Computed values

| Formula | System | Method | Remark | Energy relative to AbA BaB stacking at -2 V/nm [meV per unit cell] | Energy relative to AbA BaB stacking at -1 V/nm [meV per unit cell] | Energy relative to AbA BaB stacking at -0.4 V/nm [meV per unit cell] | Energy relative to AbA BaB stacking at 0 V/nm [meV per unit cell] | Energy relative to AbA BaB stacking at 0.4 V/nm [meV per unit cell] | Energy relative to AbA BaB stacking at 1 V/nm [meV per unit cell] |
|---|---|---|---|---|---|---|---|---|---|
| antiparallel bilayer of WS2 on MoS2 midway between AbA BaB and AbA CbC stacking | stacking written bottom first, anions in caps, coherently strained layers, applied Ez = D/ε_0 with +z up the layer normal, fixed geometry | LDA | not checked against measurements | 27.38 | 27.43 | 27.46 | 27.47 | 27.48 | 27.49 |
| an antiparallel bilayer of MoSe2 on WSe2 in AbA CbC stacking | sites lettered from the bottom, anions in capitals, strained to a common lattice, in an applied vertical field D/ε0, positive upward, atoms held fixed | rev-vdW-DF2 | not checked against measurements | 24.95 | 24.96 | 24.96 | 24.96 | 24.95 | 24.95 |